First-principles data

formula; space group; case; theory; remark; mean bond length between the Cu site and its 6 nearest neighbours [angstrom]
Cl6CuLi5; C2/m; -; DFT-LDA; -; 2.471
CuMnO7V2; C2; -; DFT (PBE); -; 2.374
AsCuO6V; Cc; -; DFT (PBEsol); -; 2.045
Al6AuCuHf4; C2/m; -; DFT (PBEsol); -; 2.557
CuMgO8W2; P2; -; DFT (PBEsol); -; 2.065
CuGe4Se2Te3; Cm; -; DFT (PBEsol); -; 2.779
CuP2SbSe6; C2; -; r2SCAN+D3(BJ); -; 2.701
CuMg3O4; P2/m; -; DFT (PBE); -; 2.141
Co2CuLiO4; C2/m; -; DFT (PBEsol); -; 2.500
NaCuClI; R3m; at 2 GPa; DFT (PBE); doubtful; 2.810
CuZnW2O8; P2; -; DFT (PBEsol); -; 2.066